CdZn2Te3 in Cm was studied in DFT-PBEsol (remark: doubtful), where its static dielectric constant ε0 equals 11.7.
Within DFT-HSE06, Ru2Ge in P-62m is found to have a theoretical E_gap of 0.00 eV.